AuTeO4 [Cmmm] was studied in r²SCAN+rVV10, where its calculated fundamental gap including spin–orbit effects equals 0.00 eV.